Calculated properties

KLiTa2O6 in R3, +1.5% biaxial strain in the (0001) plane by DFT-LDA => calculated Eg (direct) 2.493 eV
ScTeCl, sheet, uniaxial strain εxx = +1%, x ∥ shortest lattice vector by PW91 => IP 6.99 eV